Calculations on a Si atom (bonded to 4 F, and to 2 O of the surface) of intact adsorbed SiF4 on hydroxylated monoclinic HfO2(-111) surface (2.3 terminal OH/nm², 2.3 bridging OH/nm²) (coverage 0.76 × 10¹⁴ cm⁻²) with r2SCAN+rVV10 yield a smallest bond length d(Si–F) of 1.62 Å, a length of the longest silicon–fluorine bond of 1.79 Å, a shortest adsorbate–surface Si–O distance of 1.79 Å, a longest Si–O(surf) bond length of 1.80 Å and a height h above the top non-H atom of the adsorbate-free slab of 0.5 Å.